Computed values

Q: What does HSE06 ΔSCF on r²SCAN+rVV10 geometries give for a C atom (bonded to 3 C and Y; one of 3 alike) of intact adsorbed Y(MeCp)3 on α-cristobalite SiO2(101) surface with 4.9 single silanol groups per nm² (surface coverage 0.61 nm⁻²) (remark: its lab check passed, but had no case like this)?
A: The carbon 1s ionisation energy referred to the adsorbate-free surface's vacuum level after calibration against a single measured line is 289.28 eV.